{"formula": "Cd2SeSO8", "sg": "Amm2", "xc": "DFT (PBE)", "direction-averaged hole mass mh (harmonic mean) [m_e]": 1.732}
{"formula": "SnGeSi2O8", "sg": "C2, no. 5", "case": "uniaxial strain ∥ [100]: -1.6%", "xc": "r2SCAN meta-GGA", "direction-averaged hole mass mh (harmonic mean) [m_e]": 3.418}
{"formula": "V2MoO8", "case": "two-dimensional crystal, +1% uniaxial strain along the shortest lattice vector, other dimensions fixed", "xc": "r2SCAN meta-GGA", "direction-averaged hole mass mh (harmonic mean) [m_e]": 5.475, "energy relative to the unstrained structure [meV per atom]": 0.831, "σ2D (uniaxial, tensile positive) [N/m]": 0.880}
{"formula": "AlB3N4", "sg": "P3m1, no. 156", "case": "-1% isotropic strain within the (11-20) plane", "xc": "DFT (PBE)", "remark": "doubtful", "direction-averaged hole mass mh (harmonic mean) [m_e]": 1.004}
{"formula": "Ge2SiN4", "sg": "R3m", "case": "+0.75% biaxial strain in the (0001) plane", "xc": "DFT (PBE)", "direction-averaged hole mass mh (harmonic mean) [m_e]": 0.705, "energy relative to the unstrained structure [meV per atom]": 2.004, "average in-plane stress (tensile positive) [GPa]": 4.564}
{"formula": "smithsonite (ZnCO3)", "sg": "R-3c", "case": "at 20 GPa", "xc": "optB88-vdW", "direction-averaged hole mass mh (harmonic mean) [m_e]": 1.624}
{"formula": "GaAlB2As4", "sg": "Pmm2, no. 25", "xc": "rVV10", "remark": "doubtful", "direction-averaged hole mass mh (harmonic mean) [m_e]": 0.645}
{"formula": "AlBN2", "sg": "Cm", "xc": "r²SCAN+rVV10", "remark": "doubtful", "direction-averaged hole mass mh (harmonic mean) [m_e]": 0.943}